Simulation summary

We ran r2SCAN+rVV10//rev-vdW-DF2 on the surface reaction (CH3)2NNH2_ads → CH3N(CH2)NH2_ads + H_ads on Mo(110) with 1.8 × 10¹⁴ cm⁻² of preadsorbed CH2CHCHCH2 (lateral cell area: 1.12 nm²) (remark: the same calculation in rev-vdW-DF2 missed its lab check on clean surfaces' barriers) and found that its activation barrier from the adsorbed reactant is 0.38 eV and its energy of the transition state less that on the clean surface, both relative to the gas is 0.30 eV.

When H_i in a supercell of m-HfO2(010) between Mo(110) electrode slabs (9.4×10¹³ defects/cm² in monoclinic HfO2, 10.2 Å from the electrode's outermost atomic layer at interface 1) is calculated with HSE06 hybrid DFT (remark: one site in one model), the charge state at the electrode's Fermi level is -1 e, the number of Bader electrons that the electrode gains from the defect is -0.26, the length of the H atom's shortest bond, to Hf is 1.97 Å and the Bader charge of the H atom is -0.53 e.

We ran r2SCAN-D4/SMD//B3LYP-D4 on the aqueous cleavage of the Si-H bond of Si-H on the dimer of a nine-atom cage cut from Si(100) and capped with H (a cluster model of silicon) by water (3 further explicit waters, in pure water, associative path) (remark: this method missed its lab check; the change with temperature is unreliable) and found that its log10 of the Eyring rate per bond in s⁻¹ (80 °C, in pure water) is -5.6 and its log10 of the Eyring rate per bond in s⁻¹ (160 °C, in pure water) is -3.8.

We ran scalar-relativistic PBE0 on a two-atom system of uncharged Zn and Hf in free space (lowest potential curve found, separated-atom asymptote set to zero) (remark: not checked against measurements) and found that its interaction energy (0.35 Å apart) is 7639.5 eV, its interaction energy (0.4 Å apart) is 5135.9 eV, its interaction energy (0.45 Å apart) is 3581.5 eV, its interaction energy (0.5 Å apart) is 2566.8 eV, its interaction energy (0.6 Å apart) is 1374.5 eV and its interaction energy (0.7 Å apart) is 746.8 eV.

We ran HSE06 on r2SCAN geometries on an O atom (neighbours Ga at 1.92 Å (which has 3 O), Zn at 1.97 Å (4 O), Zn at 2.04 Å (4 O), Zn at 2.08 Å (4 O); 3.25 Å from the defect) at an O vacancy holding one H (charge 0; as H on metal; the missing O was bonded to 2 Ga and 2 Zn; nearest metals Ga at 1.8 Å, Ga at 1.8 Å, Zn at 2.3 Å, Zn at 2.3 Å and Zn at 3.5 Å) in amorphous GaZnO_x (Ga/Zn = 1/1) (remark: not checked against measurements; a learned potential made the glass; this form is never the stable one in HSE06) and found that its isotropic ¹⁷O hyperfine coupling is -103 MHz, its principal ¹⁷O hyperfine value (smallest in size) is -89.0 MHz, its principal ¹⁷O hyperfine value (middle in size) is -89.0 MHz and its principal ¹⁷O hyperfine value (largest in size) is -130 MHz.

When the elementary step cyclo[C(CH2)CCCCHCH]* + O* -> cyclo[C(CH)CCCCHCH]* + OH* on the Ru(10-15) surface is calculated with harmonic transition-state theory on optB88-vdW//rev-vdW-DF2 (remark: the same calculation in rev-vdW-DF2 missed its lab check on barriers), the log10 of the forward rate constant in s⁻¹ (200 °C, per site at unit coverages) is -1.9, the log10 of the forward rate constant in s⁻¹ (300 °C, per site at unit coverages) is 0.7, the log10 of the forward rate constant in s⁻¹ (400 °C, per site at unit coverages) is 2.6 and the log10 of the backward rate constant in s⁻¹ (300 °C, per site at unit coverages) is 4.8.

We ran r2SCAN+rVV10 on initially bare amorphous HfO2, after replacing 5.0 O per nm² by S (1.20 nm² cell) (remark: a rebuilt layer, which a real surface needn't reach; from a provisional projection; one patch of a glass that a learned potential made) and found that its mean S-Hf ICOHP (added S bonded to 3 Hf) is -3.81 eV and its mean S-Hf bond order ICOBI (added S bonded to 3 Hf) is 0.65.

We ran r2SCAN+rVV10//rev-vdW-DF2 on the reaction Ir(EtCp)(chd)* → Ir(chd)* + (EtCp)* on Ir(211) (chd: 1,3-cyclohexadiene) (remark: the same calculation in rev-vdW-DF2 missed its lab check) and found that its activation barrier from the adsorbed reactant is 0.11 eV and its energy of the transition state relative to the gas-phase reactant is -5.58 eV.

We ran ωB97M-V without VV10//ωB97X-D3(BJ) on gaseous SiI(OMe)3 (name: iodotrimethoxysilane) (remark: not checked against measurements) and found that its mean static electronic polarizability is 15.7 Å³.

We ran r2SCAN+rVV10 on calcium-doped tetragonal ZrO2 (space group P42/nmc) with Ca on 6.25% of its cation sites and compensating vacancies on 3.12% of its O sites (+2% biaxial strain relative to the polar phase's (111) plane, lowest-energy orientation for this phase, one Zr30Ca2O62 SQS cell) (remark: the tetragonal cell is distorted, and is tetragonal only on average) and found that its density is 5.751 g/cm³ and its effective polar phonon frequency is 248 cm-1.

When NF3 adsorbed on Ge(100)-(2×1), with one Cl on each dimer atom (coverage 0.78 per nm², intact) is calculated with ωB97M-V//r2SCAN+rVV10 (remark: not checked against measurements; at best metastable, as a reacted form is lower in r2SCAN+rVV10), the adsorption energy (negative if bound) is -0.16 eV.

When an O atom (bonded to H and C, and to Ti of the surface) of intact adsorbed CF3COOH on pristine (001) facet of C54-type TiSi2 (surface coverage 0.64 nm⁻²) is calculated with r2SCAN on r2SCAN+rVV10 geometries (remark: the thin slab distorts; the surface is metastable, as it has a lower form), the Bader charge of O (ground state) is -1.19 e, the Bader charge of O (with the core hole, counting its charge) is -0.84 e and the adsorbate's gain of Bader electrons with the core hole (which overstates the charge transfer) is 0.47.